Simulation summary

* HfZrSiPd in Pm: DFT (r2SCAN) density 9.186 g/cm³, mean distance to the nearest neighbour 2.639 Å, lattice constant a 5.240 Å, lattice constant b 3.884 Å, lattice constant c 7.554 Å, β of the conventional cell 108.1 °
* Hf5Nb3N8 (hafnium niobium nitride) in P2/m, -1.5% uniaxial deformation along [100]: PET-OMAD-S (machine-learned potential) energy relative to the unstrained cell 2.474 meV/atom, uniaxial stress, positive in tension -4.768 GPa
* Ta2O5 (tantalum oxide) in Pmmn, (100)-plane biaxial strain: -0.75%: rev-vdW-DF2 hole mass (harmonic mean over directions) 2.106 m_e
* cubic CsPbBr3 in Pm-3m: DFT (PBEsol) bulk modulus 21 GPa; vs observed: CsPbBr3 (Pnma): bulk modulus 15.5 GPa
* MoS2 (molybdenum sulfide), two-dimensional crystal: AM05 theoretical band gap 1.8 eV
* TiSiO4 in Imm2, pressure: 7.5 GPa: PET-MAD-S 1.6 (machine-learned potential) volume 16 Å³/atom
* Ru4AlGaO8 (ruthenium aluminum gallium oxide) in F-43m: PET-OMat-S (machine-learned potential) volume 11 Å³/atom
* SrV2C2 (strontium vanadium carbide) in P4mm, collinear AFM, moments changing sign from one (100) plane to the next: DFT (PBE) net moment 0.0 μB/atom